Computed values

At the HSE06 on r2SCAN geometries level, an O atom (bonded to 1 In, 1 Ga and 2 Zn; 2.64 Å from the defect) at an O vacancy holding one H (charge -1; as H on metal; the missing O was bonded to 2 Ga and 2 Zn; nearest metals Zn at 1.3 Å, Zn at 1.6 Å, Ga at 2.3 Å, In at 2.8 Å and Ga at 3.2 Å) in amorphous InGaZnO4 cooled from the melt at 3 K/ps (remark: such values missed their lab check; a learned potential made the glass; it may ionize in a larger cell; metals trap two of the electrons, and in HSE06 such forms are almost never as stable as charge +1) shows a ¹⁷O NMR quadrupolar coupling parameter C_Q of -3.11 MHz.

At the HSE06 on r2SCAN geometries level, an O atom (bonded to 3 In and 1 Ga; 3.77 Å from the defect) at interstitial H (charge +1; as a hydroxyl; nearest metals Ga at 2.4 Å, Ga at 2.4 Å, In at 2.9 Å, In at 3.1 Å and Ga at 3.1 Å) in amorphous In-Ga-Zn oxide (In:Ga:Zn = 2:2:1) (remark: such values missed their lab check; a learned potential made the glass; the sign means little, as η is near 1) shows a ¹⁷O NMR quadrupolar coupling parameter C_Q of -3.16 MHz.

According to HSE06 on r2SCAN geometries, an O atom (bonded to 2 In and 1 Ga; to 4 In without the defect; 1.97 Å from the defect) at an O vacancy (charge +2; the missing O was bonded to 1 In and 2 Ga; nearest metals Ga at 1.8 Å, In at 2.3 Å, Ga at 2.7 Å, Ga at 2.8 Å and In at 3.2 Å) in amorphous In-Ga oxide (In:Ga = 1:1) (remark: such values missed their lab check; a learned potential made the glass; includes a lasting rearrangement of the glass) has a ¹⁷O NMR quadrupolar coupling parameter C_Q of 3.61 MHz.

At the r2SCAN with semicore states level, an O atom (bonded to 2 In and 2 Zn at 1.97 to 2.24 Å) in amorphous In-Zn mixed oxide with a molar In-to-Zn ratio of 1:3 (no defects, quench #4) (remark: such values missed their lab check; a learned potential made the glass) shows a ¹⁷O NMR quadrupolar coupling parameter C_Q of -2.22 MHz.

At the r²SCAN level, an O atom (bonded to 3 Ga; 3.11 Å from the defect) at an O vacancy holding two H (charge +2; as one H on metal and a hydroxyl; the missing O was bonded to 3 Ga; nearest metals Ga at 1.8 Å, Ga at 1.8 Å, Ga at 2.6 Å, Ga at 3.1 Å and Ga at 3.5 Å) in amorphous Ga2O3 (remark: such values missed their lab check; a learned potential made the glass) shows a ¹⁷O NMR quadrupolar coupling parameter C_Q of 5.24 MHz and a η_Q of 0.53.

At the HSE06 on r2SCAN geometries level, an O atom (bonded to 2 In, 1 Ga and 1 Zn; to 1 In, 1 Ga and 1 Zn without the defect; 3.90 Å from the defect) at interstitial H (charge +1; as a hydroxyl; nearest metals Zn at 2.5 Å, In at 2.6 Å, In at 2.7 Å, In at 2.9 Å and In at 3.2 Å) in non-crystalline In–Ga–Zn oxide with [In]:[Ga]:[Zn] = 2:1:1 (remark: such values missed their lab check; a learned potential made the glass) shows a ¹⁷O NMR quadrupolar coupling parameter C_Q of -2.42 MHz.